Calculated properties

Within Stillinger-Weber (force field), Cd3HgSTe3 in P3m1 (-1.5% uniaxial strain along [11-20], other dimensions held) (remark: without LO-TO splitting) is found to have a top zone-centre optical mode of 340 cm-1. Within PET-OMat-S (machine-learned potential), Zr3In2Si in P4/mmm is found to have an atomic volume of 20.7 Å³/atom.